Calculated properties

Crystal & Symmetry & Case & Method & Result \\
\hline
CaIrP & - & (100) film, about 8 Å thick (on the ordered crystal's own axes) & GGA-PBEsol & lattice constant a 4.132 Å; lattice constant b 13.21 Å; mean distance to the nearest neighbour 2.466 Å; height between the outermost atoms 6.793 Å \\
Cu3Zn & P63/mmc & - & r²SCAN & lattice constant a 5.136 Å; lattice constant c 4.182 Å; density 8.898 g/cm³; mean distance to the nearest neighbour 2.553 Å; shortest distance between two atoms 2.548 Å \\
CoMo6Pt & P4/mmm & - & r²SCAN & lattice constant a 3.916 Å; lattice constant c 7.721 Å \\
FPrS & P4/nmm & oxygen-for-fluorine substitution (O_F), 12.5% O & GGA-PBEsol & lattice constant a 3.871 Å; lattice constant c 6.849 Å; mean distance from the doped site to its 8 nearest neighbours 2.589 Å; change in volume per atom -1.192 % \\
Al6Cu2Mo & P-3m1 & - & r²SCAN & lattice constant a 3.953 Å; lattice constant c 10.94 Å \\
rhombohedral BaBiO3 & R-3 & magnesium-for-bismuth substitution (Mg_Bi) (site 1 of 2), 12.5% Mg & r²SCAN & lattice constant a 6.096 Å; lattice constant c 14.84 Å; mean distance from the doped site to its 6 nearest neighbours 2.173 Å; change in volume per atom -3.949 % \\
CdHgMg2Te4 & I-4 & - & GGA-PBEsol & lattice constant a 6.496 Å; lattice constant c 12.84 Å \\
BaGaIrO6 & P312 & - & r²SCAN & lattice constant a 5.206 Å; lattice constant c 5.630 Å \\